First-principles data

Compound	Case	Theory	Remark	Infrared intensity (per cell, field normal to the surface) [km/mol]
(101)-oriented alpha-cristobalite SiO₂ with 4.9 Q3 Si-OH surface sites per nm²	band of the torsion of OH bonded to Hf (one mode per cell) at the reacting site before the step Hf-O-H* + SiH3(NiPr2) → Hf-O-SiH3* + HNiPr2 (earlier: HfCl4 binds at O-H and loses Cl as HCl, then H2O replaces the grafted group's Cl with OH, releasing HCl (three times)), 1.6 nm² per periodic cell	PBEsol	not checked against measurements; less sure, as it couples to atoms that were held	12
Si(100)-(2×1), with one H on each dimer atom	band of the antisymmetric C-H stretch of CH3 bonded to C (6 modes per cell) at the reacting site after the step Si-H* + Hf(NEtMe)4 → Si-Hf(NEtMe)3* + HNEtMe, 1.2 nm² cell	PBEsol	not checked against measurements; the product may have lower forms	20